DFT results

| Compound | Space group | Case | Theory | Remark | Result |
|---|---|---|---|---|---|
| HfO2(001) (monoclinic, hydroxylated, bridging OH at 7.6 nm⁻²) | - | surface O atom (bonded to 2 Hf, and to Al of the adsorbate; 0.6 Å below the adsorbate-free surface's top heavy atom) beside the adsorbed product of the step O-H* + AlCl3 → O-AlCl2* + HCl, 0.95 nm⁻² coverage | r²SCAN on r²SCAN+rVV10 geometries | the product may have lower forms | ground-state Bader charge of O -1.45 e; Bader charge on O in the core-hole state, including the charge of the hole -0.85 e |
| La2O3(0001) (hexagonal, hydroxylated, 10.0 OH/nm²) | - | surface O atom (bonded to 3 La, and to Al of the adsorbate; 0.3 Å below the adsorbate-free surface's top heavy atom) beside the adsorbed product of the step O-H* + AlCl3 → O-AlCl2* + HCl, 0.83 nm⁻² coverage | r²SCAN on r²SCAN+rVV10 geometries | one of several forms of this termination; the surface is metastable, as it has a lower form; the product may have lower forms | ground-state Bader charge of O -1.52 e |
| hydroxyl-covered wurtzite-type ZnO(0001) bearing 5.6 bridge-bonded OH groups per square nanometer | - | surface O atom (bonded to H and Zn, and to Al of the adsorbate; donating an H bond to O; 0.6 Å above the adsorbate-free surface's top heavy atom) beside reacted AlEt3 (split into C4H10Al (on O) and C2H5 (on Zn)), 0.92 nm⁻² coverage | r²SCAN on r²SCAN+rVV10 geometries | the slab has an unscreened polarization field; other products may be lower | ground-state Bader charge of O -1.46 e; Bader charge on O in the core-hole state, including the charge of the hole -0.89 e |
| HfSiO4 | I41/amd | P on Si's site next to Si on Hf's site, charge -1, atom: O with 1 P at 1.50 Å and 1 Hf at 2.19 Å, 1.5 Å from the defect | DFT (r2SCAN) | - | ground-state Bader charge of O -1.47 e; change in O Bader charge relative to the perfect crystal 0.01 e |
| (101)-oriented α-cristobalite SiO2 with a single-silanol surface concentration of 4.9 × 10¹⁴ cm⁻² | - | surface O atom (bonded to Si, and to Sc of the adsorbate; 0.4 Å below the adsorbate-free surface's top heavy atom) beside the adsorbed product of the step O-Sc(C5H5)2* + O3 → O-Sc(C5H5)(C5H5O3)* (earlier: ScCp3 binds at O-H and loses Cp as CpH), 0.61 nm⁻² coverage | r²SCAN on r²SCAN+rVV10 geometries | the product may have lower forms | ground-state Bader charge of O -1.49 e; Bader charge on O in the core-hole state, including the charge of the hole -0.85 e |
| α-Al2O3 | - | pair made of Cu in an interstitial position and Ca at the Al position, net charge 0 e | DFT (r2SCAN) | - | q_Bader(O) averaged over 2 atoms 5.0 Å from the defect center -1.67 e |